{"formula": "ordered NbWS₂.₅Te₁.₅", "sg": "Pm, #6", "xc": "rVV10", "cell length a [angstrom]": 5.945, "b-axis length [angstrom]": 3.428, "unit cell dimension c [angstrom]": 13.19}